We ran r²SCAN on an O atom (bonded to 3 In and 1 Zn; 3.13 Å from the defect) at an O vacancy holding two H (charge +2; as one H on metal and a hydroxyl; the missing O was bonded to 2 In and 1 Ga; nearest metals Ga at 1.8 Å, In at 2.3 Å, In at 2.4 Å, Zn at 3.4 Å and Zn at 3.7 Å) in non-crystalline In–Ga–Zn oxide with [In]:[Ga]:[Zn] = 5:1:6 (remark: such values missed their lab check; a learned potential made the glass) and found that its C_Q(¹⁷O) is -2.80 MHz and its quadrupolar asymmetry is 0.33.
When an O atom (bonded to 2 In, 1 Ga and 1 Zn at 1.91 to 2.28 Å) in non-crystalline In–Ga–Zn oxide with [In]:[Ga]:[Zn] = 2:1:2 (melt-quench model no. 7, without defects) is calculated with LAK on r2SCAN geometries (remark: such values missed their lab check; a learned potential made the glass), the C_Q(¹⁷O) is 1.75 MHz.
We ran LAK on r2SCAN geometries on an O atom (bonded to 4 In; 3.56 Å from the defect) at an O vacancy holding one H (charge -1; as H on metal; the missing O was bonded to 3 In; nearest metals In at 1.8 Å, In at 2.1 Å, In at 2.4 Å, In at 3.4 Å and In at 3.6 Å) in amorphous In-Zn oxide (In:Zn = 5:1) (remark: such values missed their lab check; a learned potential made the glass; it may ionize in a larger cell; metals trap two of the electrons, and in HSE06 such forms are almost never as stable as charge +1; the sign means little, as η is near 1) and found that its C_Q(¹⁷O) is -2.60 MHz.
When an O atom (bonded to 2 In and 2 Ga at 1.89 to 2.49 Å) in amorphous In-Ga oxide (In:Ga = 2:1) (defect-free, quenched sample 6) is calculated with r2SCAN with semicore states (remark: such values missed their lab check; a learned potential made the glass), the C_Q(¹⁷O) is 3.42 MHz.